Computed values

crystal & space group & method & result \\
\hline
Mn6Si5 & Ibam, #72 & DFT (r2SCAN) & density of electronic states at ε_F 0.31 per eV per atom \\
Mo2CoRh5 & Amm2, #38 & DFT (r2SCAN) & second-order elastic constant C44 129 GPa; second-order elastic constant C55 115 GPa; second-order elastic constant C66 117 GPa \\
La4SbPTe2 & P2/m, #10 & r2SCAN+rVV10 & distance between the nearest lanthanum and phosphorus atoms 3.03 Å; distance between the nearest lanthanum and antimony atoms 3.16 Å; distance between the nearest lanthanum and tellurium atoms 3.22 Å \\
Sc2GaAl3 & Pmm2, #25 & DFT (r2SCAN) & 3d orbital population per Sc atom (occupied states) 2.0; occupied Sc 3d band center relative to the Fermi level -1.79 eV; 4s orbital population per Ga atom (occupied states) 1.0; occupied Ga 4s band center relative to the Fermi level -7.29 eV; 4p orbital population per Ga atom (occupied states) 2.4; occupied Ga 4p band center relative to the Fermi level -3.34 eV \\
Rb4Ac3PuO8 & R-3m, #166 & r2SCAN shifted to the HSE06 gap & theoretical absorption edge offset above E_g 0.32 eV; direct-transition absorption onset at α = 10 × 10⁴ cm⁻¹ 5.62 eV; α at 589 nm (direct transitions only) 0.00 per μm; theoretical maximum power conversion efficiency of a 0.5 μm thick solar cell from direct absorption 11.4 % \\
LiNiPa2S5 & Cmc21, #36 & DFT (r2SCAN) & average Bader volume per Li atom 3.6 Å3; average Bader volume per Ni atom 12.0 Å3; average Bader volume per Pa atom 18.8 Å3; average Bader volume per S atom 22.5 Å3 \\
Ba3InSe4Br & I4/mcm, #140 & r2SCAN + SOC & band gap E_g including spin-orbit coupling (r2SCAN) 2.60 eV \\
La2Pd3Ga4Ge & P-4m2 & DFT (r2SCAN) & hyperbolic bandwidth 0.00 eV; average interband dielectric loss factor ε″ over the 800–2500 nm band 40 \\